Computed values

formula  case  functional  remark  relative electronic energy of the singlet TS for step 2 of 2 (separated reactants taken as zero) [kJ/mol]
metathesis reaction NbI₅ + Al(C₂H₅)₃ → Nb(C₂H₅)I₄ + Al(C₂H₅)₂I in the gas phase  -  PBE0-D3(BJ) on a saddle from the learned potential OrbMol-v2  not checked against measurements; DFT didn't confirm this saddle  -69.1
gas-phase oxidative addition Ru(cod)(CO)2 + HCl → RuH(cod)Cl(CO)2  cod: 1,5-cyclooctadiene  ωB97M-V on a saddle from the learned potential OrbMol-v2  not checked against measurements; DFT didn't confirm this saddle  -30.1